## ordered Ta0.5Nb1.5Au [Amm2]
vdW-DF-cx results
DOS within ~0.2 eV of EF: 0.641 states/eV per atom